DFT results

Zr(NEtMe)4 adsorbed on Ge(100)-(2×1), with one OH and one H on each dimer, and every OH on the same side of the row, coverage 0.39 per nm², intact / r2SCAN+rVV10 (remark: at best metastable, as a reacted form is lower in r2SCAN+rVV10) / shortest adsorbate–surface Zr–O distance: 2.39 Å / O-H(surf)···N hydrogen bond length (shortest, H···N): 1.70 Å / largest Zr-N bond length change upon adsorption: 0.102 Å / largest C-N bond length change upon adsorption: 0.031 Å